Simulation summary

HSEsol run on PtTeSe4 (P-1), two-dimensional (2D) nanosheet, 3-layer-thick film finished: electron affinity χ = 4.81 eV